First-principles data

Formula  Case  Method  Remark  log10 k_HPL at 100 °C (k in cm³/molecule/s)  log10 k_HPL at 200 °C (k in cm³/molecule/s)  log10 k_HPL at 300 °C (k in cm³/molecule/s)  log10 k_HPL at 400 °C (k in cm³/molecule/s)
the gas-phase reaction Hf(N(CH3)2)4 + cyclo[CH2SiH2CH2SiH2] → Hf(CH2SiH2CH2SiH2N(CH3)2)(N(CH3)2)3  second reactant: a molecular model of a carbosilane ring of two Si; surface modeled: a low-k organosilicate  transition-state theory with Eckart tunneling on PW6B95-D3(BJ)//ωB97X-D3(BJ)  not checked against measurements; another of the model's groups binds in the highest saddle, which may lie too low  -20.0  -19.4  -18.9  -18.5
the gas-phase abstraction MoOCl4 + CH3 → MoOCl3 + CH3Cl  -  transition-state theory with Eckart tunneling on CCSD(T)//ωB97X-D3(BJ)  not checked against measurements; overstated, as the saddle lies below the reactants; its basis overbinds saddles with such heavy atoms, so the barrier is probably too low  -12.1  -12.0  -11.9  -11.8
vapor-phase conversion of CuCl and SiH(CH3)3 into CuH and SiCl(CH3)3 by exchange of ligands  -  transition-state theory with Eckart tunneling on PW6B95-D3(BJ)//ωB97X-D3(BJ)  not checked against measurements; overstated, as the saddle lies below the reactants; the pair may be trapped as a complex  -13.2  -13.3  -13.3  -13.2
the gas-phase ligand exchange Mo(CH2CHCH2)Cp(CO)2 + Al(CH3)3 → Mo(CH2CHCH2)(CH3)(CO)2 + Al(CH3)2Cp  -  transition-state theory with Eckart tunneling on PBE0-D3(BJ)//ωB97X-D3(BJ)  not checked against measurements  -37.0  -32.3  -29.3  -27.2
gas-phase ligand exchange SiH3N(CH3)2 + Al(C2H5)3 → SiH3CH2CH3 + Al(N(CH3)2)(C2H5)2  -  transition-state theory with Eckart tunneling on PBE0-D3(BJ)//ωB97X-D3(BJ)  not checked against measurements; overstated, as the saddle lies below the reactants  -17.0  -17.0  -16.9  -16.8
vapor-phase conversion of RhCl(PF3)2 and Si2H6 into RhH(PF3)2 and SiH3SiH2Cl by exchange of ligands  -  transition-state theory with Eckart tunneling on r²SCAN-D4//ωB97X-D3(BJ)  not checked against measurements; overstated, as the saddle lies below the reactants; the pair may be trapped as a complex  -11.5  -10.8  -10.4  -10.5
gas-phase reaction HfI4 + cyclo[OSiH2OSiH2OSiH2OSiH2] → Hf(OSiH2OSiH2OSiH2OSiH2I)I3  second reactant: a molecular model of a siloxane ring of four Si; surface modeled: silica  transition-state theory with Eckart tunneling on PW6B95-D3(BJ)//ωB97X-D3(BJ)  not checked against measurements; another of the model's groups binds in the highest saddle, which may lie too low  -19.3  -18.6  -18.1  -17.7
the gas-phase protolysis RhCl3 + N2H4 → Rh(NH2NH)Cl2 + HCl  -  transition-state theory with Eckart tunneling on r²SCAN-D4//ωB97X-D3(BJ)  the same calculation in ωB97M-V missed its lab check on rates; in ωB97M-V at 300 °C it's limited by collisions, so only an upper bound; a ground state's spin is unsure; overstated, as the saddle lies below the reactants  -9.4  -9.3  -9.3  -9.2